Calculated properties

With r²SCAN, we obtain for the Co_i defect in ordered Ga0.25Al0.75P (P-43m, #215) (ordered alloy) a Bader charge of the Co atom in charge state +1 of 0.26 e, a Bader charge of the Co atom in charge state 0 of 0.07 e and a Bader charge of the Co atom in charge state -1 of -0.19 e. Calculations on the Co_i defect in ceria (CeO2) with r²SCAN yield a Bader charge of the Co atom in charge state +4 of 1.49 e, a Bader charge of the Co atom in charge state +2 of 1.22 e and a Bader charge of the Co atom in charge state +1 of 1.03 e.